PtRhSr6 [P-31c, #163], neutral Pt(i) center, 32-atom cell, from the pure elements by rev-vdW-DF2 (remark: doubtful: it includes the strain energy of another functional's geometry) => formation enthalpy -1.38 eV
Ag2B2S3Se [C2, #5], Te(S) center (site 2 of 2), 1 in 12 by hybrid DFT (HSE06) => theoretical widest DOS gap near the Fermi level EF 2.483 eV, theoretical occupied-unoccupied gap 2.483 eV
MnLiNaI3Br [P1, #1] by r2SCAN+rVV10 => total magnetic moment per atom 0.71 μB/atom
Sn2CdPb2S5(11-20) [R-3m, #166], 6.1 Å film by hybrid DFT (HSE06) => theoretical band gap 0.35 eV
YB [R-3m, #166], Cl(B) center, 1 in 14 by DFT (r2SCAN) => energy of substitution 0.64 eV
GaAl5In2Se4S4 [Cm, #8] by rVV10 => E_f -0.74 eV per atom
α-V2O5 [Pmmn], (100) surface, 7.1 Å film by DFT (r2SCAN) => electron affinity 5.67 eV [experiment: V2O5 (Pmmn): electron affinity = 6.46 eV]
BaN6(010) [P2_1/m, #11], 10.8 Å film by rev-vdW-DF2 => theoretical band gap 3.74 eV
SnTaSe4 [C2/m, #12], 2D sheet, 3 layers by TASK (remark: doubtful) => work function φ 5.17 eV
Au3Sb2(010) [Pbam, #55], 12.6 Å film by HISS+SOC (remark: doubtful: it includes the strain energy of another functional's geometry) => specific surface energy 0.48 J/m2
TlRbI2 [R-3m, #166] by PET-OMAD-S (machine-learned potential) => K0 14 GPa
Sn4Au2PdCo [C2/m, #12] by DFT-PBEsol => E_f -0.28 eV per atom
MoZnF6 [C2/m, #12] by r2SCAN+rVV10 => maximum local spin moment 1.255 Bohr magnetons
Pt10Sc2SbAs [I4/mmm, #139] by HSEsol => theoretical band gap 0.00 eV
PdIrHf2 [Cmcm, #63] by PET-OMat-S (machine-learned potential) => lowest zone-centre optic mode frequency (negative when imaginary) 56.20 cm-1
Cr3Mo4(100) [I4/mmm, #139], 7.5 Å film by HISS => theoretical band gap 0.00 eV
MgAgCu [P4/nmm], (001) surface, 10.0 Å film by DFT (r2SCAN) => specific surface energy 1.06 J/m2
MnNi3Ga [C2/c], (110) surface, 7.8 Å film by DFT (LDA) => theoretical band gap 0.00 eV
CsPbInCl6 [P312], Au substituting for Pb, 1 in 6 by PBE0 (remark: doubtful) => theoretical widest DOS gap near the Fermi level EF 2.641 eV
Pd5MnMg4(110) [P4/mmm, #123], 8.5 Å film by DFT (r2SCAN) (remark: not the ground state) => total magnetic moment per atom 0.48 μB/atom
Al5IrFe4 [P4/mmm, #123] by DFT (r2SCAN) (remark: doubtful: it relaxed to a cell whose proportions differ from the given one's by over 8%) => lowest zone-centre optic mode frequency (negative when imaginary) 77.59 cm-1
Fe4Mo(110) [I4/m, #87], 9.0 Å film by DFT-PBEsol => near-Fermi-level density of states (DOS, window half-width ≈ 0.2 eV) 0.900 states/eV per atom, electron spin polarization in an energy window around EF -13.62 %, maximum local spin moment 2.568 Bohr magnetons
BiSbAs2 [Pm], neutral As vacancy (next to 2 Bi and 4 Sb), 32-atom cell by optB86b-vdW => near-Fermi-level density of states (DOS, window half-width ≈ 0.4 eV) 0.241 states/eV per atom
OsSbTe [P21/c], Ir substituting for Os, 1 in 16 by DFT (r2SCAN) => energy of substitution -0.34 eV